First-principles data

CO* on Cl-precovered Rh(111), 3.0 Cl nm⁻², cell cross-section 1.01 nm^2; rev-vdW-DF2; shortest bond from adsorbate C to surface Rh: 2.07 Å; C-O bond length within the adsorbate: 1.19 Å